Task: estimate the hybrid DFT (HSE06) result for indium substituting for germanium in Mg2Ge2PAs3 (No. 5) (site fraction 1/8) (remark: doubtful: it includes the strain energy of another functional's geometry).
Answer: substitutional energy 0.7 eV

Q: What does r2SCAN+rVV10 give for gallium substituting for germanium in cadmium metagermanate perovskite (No. 62) (site fraction 1/8)?
A: The substitutional energy is 1.0 eV.

Q: What does r2SCAN+SOC give for aluminum substituting for gold in A15 V3Au (site fraction 1/8)?
A: The substitutional energy is -0.9 eV.

Task: estimate the r2SCAN+SOC result for gallium substituting for molybdenum (6-fold site) in Mo3B2 (No. 127) (site fraction 1/18).
Answer: substitutional energy 2.3 eV

Task: estimate the DFT (r2SCAN) result for Se substituting for P in Ca2Cu4Si3P (P4mm) (1 in 4).
Answer: substitutional energy 0.1 eV

Task: estimate the r2SCAN+SOC result for antimony substituting for silicon in MoNi2Si2 (No. 127) (site fraction 1/12) (remark: doubtful: it includes the strain energy of another functional's geometry).
Answer: substitutional energy 2.7 eV

Q: What does SevenNet-0 (machine-learned potential) give for zinc substituting for aluminum (site 3 of 4) in Al4PAs3 (No. 31) (site fraction 1/16)?
A: The substitutional energy is 0.6 eV.

Q: What does PET-OMat-S (machine-learned potential) give for hafnium substituting for zirconium in Cs2Cu2ZrTe4 (No. 21) (site fraction 1/4)?
A: The substitutional energy is 0.2 eV.

Task: estimate the hybrid DFT (HSE06) result for germanium substituting for aluminum in In2AlPSb2 (No. 119) (site fraction 1/5) (remark: doubtful: it includes the strain energy of another functional's geometry).
Answer: substitutional energy 1.6 eV

Q: What does DFT (r2SCAN) give for bromine substituting for tellurium (7-fold site) in CuAu2Te4 (No. 12) (site fraction 1/16) (remark: doubtful: it includes the strain energy of another functional's geometry)?
A: The substitutional energy is -0.4 eV.

Task: estimate the hybrid DFT (HSE06) result for tellurium substituting for antimony (site 2 of 3) in In4Ga3Sb7 (No. 146) (site fraction 1/14) (remark: doubtful).
Answer: substitutional energy 0.5 eV

Task: estimate the r2SCAN+rVV10 result for fluorine substituting for oxygen (site 3 of 3) in Rb2LiAsO4 (No. 36) (site fraction 1/24).
Answer: substitutional energy 0.2 eV